First-principles data

HSE run on h-BN (P63/mmc), nearest-neighbor C_N–C_N pair, at the measured lattice, charge +1, spin 1/2, about C2v symmetry, nucleus: B with 3 N at 1.43 to 1.46 Å, 2.92 Å from the atom with the most spin, mean of 2 alike (remark: in a test radical the isotropic part was over 25% off the all-electron value) finished: isotropic component of the boron-11 hyperfine interaction = -3.27 MHz, axial part b of the boron-11 hyperfine tensor (where A∥ = a + 2b) = -0.65 MHz